DFT results

compound & space group & system & method & remark & result \\
\hline
fcc ruthenium(110) slab & - & 16.0 Å thick film & EAM (force field) & - & E$_{surf}$ 2.90 J m⁻² \\
Cs2Ni3S4 & P63/mmc & As substituting for S (site 1 of 2), 1 in 16 & PBEsol+DMFT & - & largest long-lived d-shell local moment in the paramagnetic state 0.256 Bohr magnetons; max. d-shell μ$_{inst}$ 0.998 Bohr magnetons \\
WMo$_{2}$S$_{5}$Te & Cm, #8 & free-standing 2D crystal, thickness 1 layer & r2SCAN+D3(BJ) & - & average nearest-neighbour interatomic distance 2.433 angstrom; z$_{max}$ − z$_{min}$ of the atomic positions 3.547 angstrom; a-axis length 3.229 angstrom; length of lattice vector b 16.71 angstrom \\
4H-germanium & P6$_{3}$/mmc, #194 & Mo substitutional (site 2 of 2), site fraction 1/32 & DFT (r2SCAN) & - & M$_{tot}$ per cell 2 Bohr magnetons; largest atomic spin magnetic moment 1.538 Bohr magnetons \\
AgIn & P6/mmm, #191 & Li atom occupying an Ag lattice site, site fraction 1/18 & DFT (r2SCAN) & - & N(E) within ~0.4 eV of E$_{F}$ 0.342 states/eV per atom \\
HfCrN(100) slab & P4/nmm, #129 & 7.7 Å thick film & DFT (r2SCAN) & doubtful & E$_{surf}$ 2.24 J m⁻² \\
Ag$_{14}$GaSn & Amm2, #38 & neutral interstitial Ag, 32 atoms per supercell, pure elements as reference & DFT (PBEsol) & - & E$_{f}$ 2.07 eV \\
CuIn$_{3}$P$_{2}$S$_{2}$ & P$\bar{4}$m2, #115 & Pb atom occupying an In lattice site (next to 2 P and 2 S), site fraction 1/12 & hybrid DFT (HSE06) & - & computed largest gap near E$_{F}$ 0.315 eV; computed occupied-unoccupied gap 0.000 eV \\
Ag$_{5}$Al$_{3}$(11$\bar{2}$0) slab & R3m, #160 & 5.8 Å thick film & DFT (PBEsol) & - & E$_{surf}$ 1.12 J m⁻² \\
TaV$_{2}$Ru & F$\bar{4}$3m, #216 & - & hybrid DFT (HSE06) & - & computed band-gap energy 0.00 eV \\
SrZn$_{2}$GeSi & I4mm, #107 & - & DFT (r2SCAN) & - & a-axis length 4.364 angstrom; lattice constant c 10.29 angstrom; density ρ 5.406 g cm⁻³; average nearest-neighbour interatomic distance 2.658 angstrom; smallest interatomic separation 2.457 angstrom \\
Y$_{6}$PSe$_{3}$S$_{2}$(010) slab & C2/m, #12 & 17.7 Å thick film & hybrid DFT (HSE06) & - & workfunction 2.42 eV \\
Ba$_{2}$IrNiZn$_{6}$(11$\bar{2}$0) slab & R$\bar{3}$m, #166 & 13.2 Å thick film & HISS & - & workfunction 3.19 eV \\
Zr$_{3}$RhCu$_{2}$Al$_{3}$ & P31m, #157 & - & DFT (r2SCAN) & - & N(E) within ~0.4 eV of E$_{F}$ 0.701 states/eV per atom \\
AgGaSn$_{2}$ & P4/mmm, #123 & Ge atom occupying a Sn lattice site, dopant: Ge, 5% & DFT (r2SCAN) & doubtful & N(E) within ~0.4 eV of E$_{F}$ 0.347 states/eV per atom \\
Ir2AuZn4 & Cmmm & neutral Zn vacancy (11-fold site), 28-atom cell, from the pure elements & DFT (PBEsol) & - & E$_{f}$ 2.28 eV \\